Simulation summary

Within transition-state theory on optB88-vdW//r2SCAN+rVV10, the reaction [C5H13O2Si]* + Ru(PhEt)(Et-chd) → [C5H13O2Si]Ru(PhEt)* + Et-chd (Ru(PhEt)(Et-chd) = (1-ethyl-1,4-cyclohexadiene)(ethylbenzene)ruthenium) at a full inhibitor layer of trimethoxy(propyl)silane (bound by Si(nPr)(OMe)3 + H* → SiC5H13O2* + CH4O; 2.8 per nm²), less one molecule per cell, on amorphous SiO2 with 4.1 OH per nm² (1.45 nm² cell, gas at 10 Pa) (remark: not checked against measurements; from a constrained structure, not a true saddle; one patch of a glass that a learned potential made; the constraint may raise the top; the products lie above the transition state; the separated products may be too high; the slab has a lower form; with estimated vibrations) is found to have a log10 of the net rate per site in s⁻¹, ignoring competing reactions (150 °C) of -25.1, a log10 of the net rate per site in s⁻¹, ignoring competing reactions (250 °C) of -20.6 and a log10 of the net rate per site in s⁻¹, ignoring competing reactions (350 °C) of -17.6. The reaction Ru(C6H6)(chd) → Ru(C6H6)* + chd (Ru(C6H6)(chd) = (benzene)(1,3-cyclohexadiene)ruthenium) at a full inhibitor layer of acetylacetone (enol) (bound by Hacac + NH2* → C5H7O2* + NH3; 3.4 per nm²), less one molecule per cell, on amorphous Si3N4 with 4.3 NH2 and 4.3 NH per nm² (1.16 nm² cell, gas at 10 Pa) was studied in transition-state theory on HSE06-D3(BJ)//r2SCAN+rVV10 (remark: not checked against measurements; a spectator ligand has slipped on or left its metal; from a constrained structure, not a true saddle; its edge-sharing tetrahedra may be unusually reactive; one patch of a glass that a learned potential made; the slab has a lower form; the true top may be higher; with estimated vibrations), where its log10 of the net rate per site in s⁻¹, ignoring competing reactions (150 °C) equals -36.4, its log10 of the net rate per site in s⁻¹, ignoring competing reactions (250 °C) equals -29.6 and its log10 of the net rate per site in s⁻¹, ignoring competing reactions (350 °C) equals -25.0.